Simulation summary

Ga4AlAs3N2 in C2 by DFT (PBEsol) => bulk modulus 102 GPa